Simulation summary

| Crystal | Symmetry | Method | Result |
|---|---|---|---|
| TiPdAl | P63/mmc, #194 | EAM (force field) | elastic modulus C44 12.93 GPa; ν_VRH 0.372; longitudinal acoustic velocity (polycrystalline average) 4.638 km s⁻¹; aggregate shear-wave velocity VS 2.091 km s⁻¹; Debye temperature derived from elastic moduli 273.1 K |
| Ti2RhPtGe2 | P-6m2, #187 | PET-OMat-S (machine-learned potential) | elastic modulus C44 28.20 GPa; ν_VRH 0.367; longitudinal acoustic velocity (polycrystalline average) 4.796 km s⁻¹; aggregate shear-wave velocity VS 2.196 km s⁻¹; Debye temperature derived from elastic moduli 297.1 K |
| Ga6P3AsSb2 | P3m1 | DFT-PBEsol | elastic modulus C44 35.21 GPa; ν_VRH 0.249; estimated Vickers hardness (empirical correlation) 6.100 GPa; longitudinal acoustic velocity (polycrystalline average) 4.948 km s⁻¹; aggregate shear-wave velocity VS 2.859 km s⁻¹; Debye temperature derived from elastic moduli 331.2 K |
| ordered InP0.8As0.2 | I-4, #82 | GFN1-xTB (tight binding) | elastic modulus C44 30.38 GPa; ν_VRH 0.340; estimated Vickers hardness (empirical correlation) 3.502 GPa; longitudinal acoustic velocity (polycrystalline average) 4.469 km s⁻¹; aggregate shear-wave velocity VS 2.203 km s⁻¹; Debye temperature derived from elastic moduli 245.9 K |
| RhZn2Ga | P63/mmc, #194 | PET-OMat-S (machine-learned potential) | elastic modulus C44 34.18 GPa; ν_VRH 0.351; longitudinal acoustic velocity (polycrystalline average) 4.449 km s⁻¹; aggregate shear-wave velocity VS 2.129 km s⁻¹; Debye temperature derived from elastic moduli 284.8 K |
| Ba2Ca3Ge | R-3m, #166 | PET-MAD-S 1.6 (machine-learned potential) | elastic modulus C44 12.31 GPa; ν_VRH 0.325; longitudinal acoustic velocity (polycrystalline average) 2.707 km s⁻¹; aggregate shear-wave velocity VS 1.377 km s⁻¹; Debye temperature derived from elastic moduli 134.8 K |
| Ba2SrW2O9 | R-3m, #166 | MACE-MPA-0+D3(BJ) (machine-learned potential) | elastic modulus C44 50.67 GPa; maximum phonon frequency at Γ (simulation cell) 867.7 cm⁻¹; ν_VRH 0.270; longitudinal acoustic velocity (polycrystalline average) 4.930 km s⁻¹; aggregate shear-wave velocity VS 2.767 km s⁻¹; Debye temperature derived from elastic moduli 378.9 K |
| MoRu2Ni | P4/mmm, #123 | MACE-MPA-0 (machine-learned potential) | elastic modulus C44 152.5 GPa; ν_VRH 0.307; longitudinal acoustic velocity (polycrystalline average) 6.465 km s⁻¹; aggregate shear-wave velocity VS 3.414 km s⁻¹; Debye temperature derived from elastic moduli 477.3 K |
| TiRu4Al3 | I4/mmm | MACE-MPA-0 (machine-learned potential) | elastic modulus C44 106.1 GPa; ν_VRH 0.253; longitudinal acoustic velocity (polycrystalline average) 6.669 km s⁻¹; aggregate shear-wave velocity VS 3.834 km s⁻¹; Debye temperature derived from elastic moduli 527.0 K |
| V6CoSe2 | P-62m, #189 | MACE-MPA-0 (machine-learned potential) | elastic modulus C44 72.26 GPa; ν_VRH 0.343; longitudinal acoustic velocity (polycrystalline average) 5.550 km s⁻¹; aggregate shear-wave velocity VS 2.711 km s⁻¹; Debye temperature derived from elastic moduli 383.7 K |
| ZrTaPt | P4/nmm | PET-OMat-S (machine-learned potential) | elastic modulus C44 61.87 GPa; ν_VRH 0.377; longitudinal acoustic velocity (polycrystalline average) 3.877 km s⁻¹; aggregate shear-wave velocity VS 1.723 km s⁻¹; Debye temperature derived from elastic moduli 216.4 K |
| CuAg3 | P-6m2, #187 | PET-OMat-S (machine-learned potential) | elastic modulus C44 25.25 GPa; ν_VRH 0.378; longitudinal acoustic velocity (polycrystalline average) 3.640 km s⁻¹; aggregate shear-wave velocity VS 1.615 km s⁻¹; Debye temperature derived from elastic moduli 213.4 K |